Relaxed structures from a DFT study of Ga on P's site at the P core of the 30° Shockley partial in InP (F-43m)

They can include metastable forms and reference structures, such as a clean host or a free molecule. Learned potentials proposed many of the starting structures, and made any amorphous part.

The defect in the dipole's cell (GaIn288P287, charge -1, net moment 1 μB), relaxed in r2SCAN:
576
Lattice="22.3452 -20.4671 0.9988 21.172 20.4671 -0.9253 0 0 16.707" pbc="T T T"
P 13.008 9.804 -0.408
In 27.55 7.211 -0.256
P 27.513 9.764 -0.256
In 15.438 10.639 -0.276
In 29.91 10.637 -0.343
P 17.898 6.391 -0.229
P 25.142 6.368 -0.196
In 20.315 7.227 -0.193
P 20.286 9.784 -0.207
In 22.7 10.628 -0.202
P 15.469 13.2 -0.248
P 22.701 13.185 -0.161
In 17.894 14.046 -0.17
In 25.11 14.036 -0.194
In 25.216 3.814 -0.136
P 17.969 16.603 -0.075
P 25.144 16.592 -0.11
In 20.395 17.469 -0.052
In 15.811 0.432 0.032
In 22.933 0.411 0.022
P 13.464 -0.438 0.148
In 27.993 -2.979 0.234
In 13.482 -3 0.293
P 30.528 -7.222 0.391
P 32.976 -3.737 0.368
In 11.181 -6.556 0.469
In 32.949 -6.316 0.483
P 11.185 -4.06 0.5
P 8.739 -7.296 0.622
In 6.377 -3.013 0.761
In 35.418 -2.925 0.85
P 6.506 -0.45 0.899
In 4.15 0.446 1.009
P 42.969 -0.44 1.106
In 40.576 0.426 1.171
P 35.622 -0.394 1.282
P 4.428 2.995 1.253
In 6.878 3.827 1.317
P 6.93 6.392 1.425
Ga 9.945 -0.673 1.534
In 35.929 3.883 1.52
P 35.972 6.432 1.558
In 9.366 7.217 1.614
P 11.925 3.036 1.72
P 33.524 3.123 1.69
In 31.147 7.281 1.703
P 31.13 9.823 1.731
In 11.797 10.682 1.663
In 14.334 3.874 1.842
P 14.265 6.429 1.762
P 28.763 6.38 1.828
In 16.686 7.253 1.85
P 16.664 9.807 1.824
In 26.298 10.598 1.84
In 28.826 3.821 1.889
P 21.519 6.37 1.903
In 23.93 7.209 1.894
P 23.89 9.762 1.885
In 19.084 10.643 1.881
P 26.277 13.143 1.881
P 19.097 13.2 1.922
In 21.513 14.049 1.938
P 31.263 -0.453 1.978
P 19.179 2.974 1.952
P 26.426 2.966 1.957
In 21.59 3.815 1.967
P 21.573 16.606 2.033
In 23.989 17.467 2.004
P 24.172 -0.443 2.107
In 19.331 0.423 2.128
In 26.572 0.413 2.07
P 16.934 -0.424 2.176
In 12.139 0.519 2.158
P 19.537 -17.482 2.3
In 21.945 -16.62 2.254
P 22.011 -14.061 2.338
In 24.427 -13.212 2.345
In 21.989 -6.392 2.338
P 21.922 -3.837 2.26
In 17.074 -2.978 2.293
In 24.335 -2.994 2.268
In 33.51 0.657 2.333
In 17.201 -13.191 2.398
P 24.447 -10.651 2.373
P 17.2 -10.637 2.424
In 19.607 -9.792 2.375
In 26.867 -9.805 2.418
P 19.578 -7.236 2.354
P 26.855 -7.246 2.384
In 14.735 -6.39 2.441
P 14.681 -3.835 2.393
P 29.23 -3.836 2.356
In 31.651 -2.95 2.393
In 29.277 -6.392 2.459
In 9.858 -3.065 2.501
P 31.729 -10.673 2.56
In 12.374 -9.821 2.563
P 12.35 -7.278 2.599
P 34.164 -7.21 2.599
In 7.507 -6.497 2.724
In 36.6 -6.394 2.828
P 7.501 -3.976 2.807
P 36.661 -3.835 2.921
In 7.915 0.452 2.931
In 39.109 -3.006 3.02
P 2.998 -0.438 3.1
P 39.375 -0.458 3.239
In 0.608 0.434 3.159
In 36.984 0.373 3.351
P 8.124 2.987 3.425
P 37.103 2.956 3.571
In 10.587 3.763 3.745
P 10.587 6.347 3.735
In 34.776 7.264 3.663
In 32.381 3.982 3.806
P 32.346 6.509 3.795
In 13.006 7.231 3.833
P 13.009 9.805 3.773
In 29.927 10.641 3.836
In 27.556 7.227 3.919
P 27.522 9.78 3.92
In 15.435 10.647 3.903
P 15.458 13.209 3.931
P 15.529 2.977 3.967
P 30.036 2.964 3.964
In 17.951 3.818 4.027
In 25.215 3.817 4.038
P 17.89 6.378 3.951
P 25.15 6.372 3.979
In 20.308 7.222 3.988
P 20.286 9.78 3.972
In 22.7 10.63 3.978
P 22.711 13.189 4.018
In 17.884 14.047 4.013
In 25.122 14.045 3.982
In 30.122 0.386 4.106
P 22.813 2.967 4.062
P 17.948 16.604 4.115
P 25.175 16.606 4.075
In 20.37 17.467 4.129
P 27.731 -0.452 4.196
P 20.576 -0.438 4.201
In 15.648 0.423 4.23
In 22.969 0.416 4.186
P 23.142 -17.474 4.34
In 25.567 -16.617 4.346
In 20.707 -2.99 4.341
P 13.218 -0.415 4.343
In 18.322 -16.628 4.397
P 25.636 -14.056 4.437
In 20.8 -13.209 4.43
P 23.206 -7.243 4.433
In 18.369 -6.392 4.444
P 18.306 -3.839 4.37
P 25.56 -3.846 4.376
In 27.98 -2.994 4.418
P 18.392 -14.065 4.472
In 28.061 -13.207 4.503
P 20.813 -10.649 4.461
P 28.092 -10.642 4.519
In 15.998 -9.795 4.522
In 23.227 -9.801 4.457
P 15.967 -7.244 4.509
In 25.625 -6.401 4.461
P 32.99 -3.725 4.543
In 13.432 -2.971 4.455
P 13.602 -10.663 4.617
In 30.52 -9.789 4.629
P 30.532 -7.216 4.568
In 11.113 -6.372 4.668
In 32.953 -6.308 4.659
P 11.034 -3.803 4.67
P 8.732 -7.281 4.803
In 6.422 -3.014 4.911
In 35.458 -2.968 5.021
P 6.701 -0.444 5.028
In 33.595 0.65 5.131
In 4.28 0.431 5.159
P 42.893 -0.439 5.289
In 40.502 0.429 5.371
P 4.447 2.989 5.427
P 35.842 -0.471 5.484
In 6.881 3.851 5.497
P 6.93 6.41 5.604
In 35.956 3.89 5.676
P 35.982 6.437 5.738
In 9.365 7.226 5.793
In 11.796 10.685 5.841
P 11.836 2.893 5.919
P 33.568 3.1 5.863
P 14.229 6.365 5.943
In 31.142 7.287 5.904
P 31.131 9.827 5.917
In 14.266 3.797 6.026
In 28.815 3.826 6.031
P 28.758 6.384 6.002
In 16.656 7.218 6.025
P 16.648 9.78 5.997
In 26.313 10.617 6.017
P 19.192 2.975 6.126
P 26.417 2.967 6.131
In 21.602 3.82 6.143
P 21.528 6.375 6.079
In 23.939 7.218 6.067
P 23.903 9.774 6.061
In 19.07 10.626 6.057
P 19.093 13.185 6.095
P 26.299 13.17 6.062
In 21.507 14.043 6.111
P 31.469 -0.382 6.181
P 21.566 16.601 6.201
In 23.976 17.476 6.168
P 16.971 -0.436 6.275
P 24.146 -0.447 6.298
In 19.361 0.423 6.266
In 26.536 0.413 6.27
In 21.929 -16.616 6.431
P 21.92 -3.839 6.443
In 17.086 -2.989 6.445
In 24.332 -2.996 6.449
P 19.518 -17.479 6.477
P 22.004 -14.057 6.514
In 24.42 -13.201 6.522
P 24.447 -10.641 6.549
P 19.578 -7.237 6.537
In 21.989 -6.394 6.518
P 14.693 -3.853 6.511
P 29.257 -3.812 6.529
In 12.108 0.395 6.537
In 17.209 -13.189 6.573
P 17.203 -10.636 6.606
In 19.61 -9.792 6.554
In 26.869 -9.795 6.598
P 26.864 -7.234 6.562
In 14.75 -6.407 6.597
In 29.288 -6.374 6.636
In 31.68 -2.905 6.57
P 31.728 -10.667 6.74
In 12.379 -9.837 6.702
P 12.361 -7.295 6.693
P 34.161 -7.209 6.778
In 7.529 -6.454 6.904
In 9.933 -3.118 6.894
In 36.596 -6.397 7.019
P 7.527 -3.909 7.004
P 36.648 -3.84 7.129
In 39.087 -2.992 7.209
P 2.992 -0.428 7.207
In 7.676 0.438 7.239
In 0.604 0.438 7.288
P 39.315 -0.44 7.46
In 36.923 0.452 7.605
P 8.089 2.962 7.596
P 9.933 -0.638 7.73
P 37.104 3.006 7.761
In 34.767 7.269 7.839
In 10.562 3.744 7.94
P 10.574 6.328 7.907
P 13.004 9.794 7.948
In 32.368 3.896 7.955
P 32.357 6.448 7.963
In 12.995 7.219 8.009
In 29.912 10.639 8.014
P 15.553 2.976 8.137
P 30 2.997 8.13
P 17.894 6.388 8.125
In 27.552 7.216 8.099
P 20.285 9.782 8.148
P 27.515 9.771 8.098
In 15.433 10.632 8.079
P 15.465 13.194 8.107
In 30.176 0.451 8.211
P 22.813 2.966 8.243
In 17.965 3.834 8.195
In 25.219 3.817 8.218
P 25.144 6.371 8.159
In 20.313 7.226 8.161
In 22.699 10.628 8.153
P 22.7 13.184 8.194
In 17.889 14.042 8.185
In 25.108 14.034 8.159
P 25.13 16.589 8.246
P 27.782 -0.435 8.343
P 17.961 16.6 8.28
In 20.383 17.469 8.304
P 20.539 -0.433 8.389
In 15.855 0.439 8.377
In 22.941 0.412 8.375
P 23.138 -17.472 8.509
In 25.561 -16.612 8.51
P 18.29 -3.834 8.548
In 20.696 -2.986 8.518
P 13.519 -0.482 8.477
In 18.333 -16.617 8.583
P 25.632 -14.053 8.607
In 20.802 -13.204 8.611
P 20.818 -10.645 8.639
In 23.231 -9.797 8.636
P 23.212 -7.239 8.611
In 18.36 -6.39 8.623
In 25.63 -6.393 8.637
P 25.572 -3.837 8.551
In 13.546 -3.039 8.633
In 27.992 -2.979 8.588
P 18.395 -14.057 8.653
In 28.057 -13.207 8.685
P 28.089 -10.643 8.699
In 15.986 -9.796 8.7
P 15.955 -7.24 8.689
P 30.527 -7.218 8.747
P 32.976 -3.736 8.723
P 13.582 -10.646 8.795
In 30.516 -9.791 8.808
In 11.18 -6.575 8.828
In 32.948 -6.315 8.838
P 11.226 -4.06 8.834
P 8.738 -7.288 8.975
In 6.351 -3.011 9.098
In 35.418 -2.925 9.205
P 6.392 -0.447 9.236
In 4.061 0.468 9.359
P 42.952 -0.439 9.46
In 40.563 0.427 9.525
P 35.626 -0.394 9.636
P 4.41 3.005 9.609
In 6.866 3.829 9.677
P 6.923 6.391 9.783
In 35.931 3.88 9.873
P 35.975 6.429 9.911
P 9.978 -0.647 9.977
P 33.525 3.121 10.044
In 9.361 7.211 9.971
In 11.794 10.677 10.018
P 11.892 2.923 10.069
P 14.244 6.384 10.115
In 31.149 7.281 10.056
P 31.133 9.825 10.084
In 14.302 3.824 10.195
In 28.827 3.822 10.242
P 28.764 6.382 10.181
In 16.668 7.228 10.204
In 23.938 7.222 10.247
P 16.654 9.787 10.177
P 23.906 9.778 10.238
In 19.074 10.632 10.235
In 26.315 10.625 10.194
P 26.308 13.18 10.232
P 31.264 -0.453 10.332
P 19.184 2.976 10.303
P 26.427 2.967 10.311
In 21.596 3.821 10.32
P 21.526 6.377 10.256
P 19.092 13.191 10.275
In 21.507 14.044 10.293
In 26.573 0.414 10.425
P 21.564 16.601 10.386
In 23.977 17.466 10.36
P 16.954 -0.428 10.524
P 24.173 -0.442 10.463
In 12.247 0.407 10.478
In 19.349 0.426 10.48
In 21.937 -16.616 10.61
P 21.922 -3.837 10.614
In 17.1 -2.982 10.644
In 24.335 -2.993 10.622
P 19.53 -17.481 10.655
P 22.005 -14.058 10.693
In 24.421 -13.207 10.701
P 24.443 -10.648 10.728
In 19.609 -9.792 10.729
P 19.58 -7.236 10.709
P 26.852 -7.241 10.741
In 21.991 -6.392 10.692
P 14.711 -3.853 10.747
P 29.229 -3.834 10.71
In 31.651 -2.949 10.748
In 33.512 0.656 10.687
In 17.203 -13.192 10.752
P 17.202 -10.637 10.779
In 26.862 -9.8 10.777
In 14.754 -6.408 10.792
In 29.275 -6.39 10.815
In 9.969 -3.117 10.819
P 31.726 -10.679 10.915
In 12.381 -9.835 10.912
P 12.366 -7.291 10.944
P 34.162 -7.214 10.953
In 7.539 -6.438 11.074
P 7.561 -3.888 11.136
In 36.597 -6.397 11.183
In 7.827 0.42 11.163
P 36.658 -3.838 11.275
In 39.106 -3.007 11.376
P 2.959 -0.44 11.456
In 0.578 0.437 11.518
P 39.376 -0.459 11.599
In 36.985 0.373 11.709
P 8.144 2.924 11.744
P 37.102 2.956 11.928
In 34.779 7.26 12.016
In 10.603 3.729 12.104
P 10.585 6.317 12.079
P 32.348 6.508 12.148
P 13.006 9.792 12.124
In 32.382 3.981 12.159
In 13.002 7.217 12.186
In 29.928 10.653 12.185
P 15.53 2.973 12.32
P 30.037 2.964 12.317
P 17.89 6.377 12.304
P 25.152 6.377 12.332
In 20.308 7.223 12.339
In 27.557 7.233 12.271
P 20.288 9.781 12.324
P 27.525 9.787 12.273
In 15.431 10.64 12.256
In 22.702 10.632 12.33
P 15.456 13.203 12.283
In 25.128 14.048 12.336
P 22.814 2.969 12.416
In 17.953 3.819 12.377
In 25.217 3.82 12.391
P 22.716 13.191 12.369
In 17.882 14.044 12.366
P 25.19 16.608 12.416
In 22.97 0.417 12.541
In 30.122 0.386 12.46
P 17.947 16.601 12.47
In 20.37 17.466 12.486
P 27.731 -0.451 12.551
P 20.577 -0.436 12.56
In 15.672 0.424 12.575
P 23.133 -17.472 12.694
In 25.556 -16.611 12.704
P 18.309 -3.837 12.733
P 25.559 -3.844 12.731
In 20.71 -2.989 12.698
P 13.251 -0.441 12.682
In 18.32 -16.627 12.753
P 18.39 -14.064 12.829
P 25.63 -14.052 12.792
In 20.798 -13.208 12.788
P 20.811 -10.647 12.818
In 23.225 -9.8 12.814
P 23.204 -7.242 12.79
In 18.372 -6.391 12.801
In 25.623 -6.399 12.818
In 13.476 -2.996 12.816
In 27.979 -2.993 12.773
In 28.057 -13.209 12.863
P 28.091 -10.644 12.873
In 16 -9.795 12.879
P 15.97 -7.243 12.872
P 30.531 -7.217 12.921
P 32.989 -3.726 12.896
P 13.606 -10.667 12.97
In 30.517 -9.79 12.983
In 11.126 -6.389 13.005
In 32.952 -6.309 13.012
P 11.074 -3.815 13.005
P 8.735 -7.265 13.152
In 6.436 -3 13.271
P 6.697 -0.438 13.332
In 35.457 -2.969 13.375
In 4.277 0.429 13.487
In 33.595 0.65 13.486
P 42.895 -0.442 13.659
In 40.504 0.428 13.733
P 35.842 -0.472 13.84
P 4.451 2.984 13.772
In 6.898 3.81 13.836
P 6.937 6.379 13.943
In 35.955 3.891 14.033
P 35.981 6.439 14.095
In 9.367 7.215 14.138
P 33.568 3.1 14.217
In 11.795 10.682 14.191
P 11.857 2.903 14.268
P 14.236 6.372 14.296
In 31.141 7.29 14.254
P 31.13 9.83 14.265
In 14.278 3.805 14.385
In 28.814 3.827 14.383
P 21.528 6.375 14.431
P 28.758 6.384 14.353
In 16.661 7.223 14.379
In 23.939 7.218 14.421
P 16.652 9.784 14.35
P 23.903 9.773 14.414
In 19.074 10.63 14.41
In 26.312 10.617 14.372
P 19.097 13.188 14.446
P 26.3 13.169 14.415
P 31.469 -0.382 14.535
P 19.191 2.976 14.478
P 26.417 2.967 14.484
In 21.601 3.819 14.496
In 21.513 14.046 14.463
In 23.996 17.474 14.518
P 16.959 -0.431 14.636
In 19.352 0.424 14.622
In 26.535 0.414 14.625
P 21.581 16.604 14.551
P 24.145 -0.446 14.654
P 19.518 -17.479 14.832
In 21.929 -16.617 14.79
P 21.918 -3.838 14.802
In 17.081 -2.983 14.807
In 24.33 -2.995 14.805
In 12.096 0.394 14.841
P 22.003 -14.058 14.87
In 17.208 -13.187 14.93
In 24.419 -13.202 14.88
P 24.446 -10.642 14.904
In 19.608 -9.79 14.911
P 19.576 -7.235 14.896
P 26.864 -7.234 14.915
In 21.987 -6.393 14.874
P 14.688 -3.842 14.899
P 29.257 -3.813 14.883
In 31.68 -2.906 14.923
P 17.201 -10.634 14.965
In 26.869 -9.796 14.953
P 12.362 -7.297 15.04
In 14.746 -6.397 14.957
In 29.288 -6.375 14.989
P 31.728 -10.676 15.086
In 12.379 -9.837 15.051
P 34.161 -7.211 15.129
In 9.942 -3.119 15.218
In 7.53 -6.452 15.265
In 36.596 -6.398 15.371
P 7.533 -3.912 15.354
P 36.648 -3.841 15.482
In 7.729 0.429 15.533
In 39.089 -2.992 15.564
P 3.035 -0.431 15.565
In 0.636 0.433 15.647
P 9.97 -0.651 15.833
P 39.315 -0.441 15.819
P 8.11 2.957 15.946
In 36.924 0.453 15.961
P 37.104 3.007 16.117
In 34.763 7.276 16.194
In 10.58 3.758 16.29
In 32.366 3.898 16.308
P 10.579 6.341 16.254
P 32.355 6.45 16.315
In 13.001 7.23 16.361
P 15.556 2.98 16.494
P 29.999 2.998 16.482
In 17.965 3.835 16.548
In 30.176 0.451 16.564
P 22.809 2.965 16.597
P 20.53 -0.433 16.745
P 27.782 -0.436 16.696
P 23.148 -17.475 16.86
In 18.334 -16.618 16.938
In 25.574 -16.622 16.864
P 18.282 -3.829 16.91
P 25.573 -3.838 16.905
In 20.689 -2.985 16.875
P 18.395 -14.058 17.008
P 25.639 -14.061 16.959
In 20.803 -13.205 16.967
In 28.068 -13.222 17.028
P 28.093 -10.654 17.046
P 20.818 -10.646 16.994
In 23.231 -9.797 16.991
P 23.213 -7.24 16.965
In 18.352 -6.385 16.98
In 25.63 -6.394 16.991
In 15.98 -9.788 17.057
P 15.946 -7.233 17.051
P 13.576 -10.637 17.152
In 30.518 -9.796 17.157
